Calculated properties

SbInSe2Te [R3m] by PBE+D3(BJ) → minimum optical phonon frequency ω_min at the Γ point (imaginary modes negative) 44.53 cm-1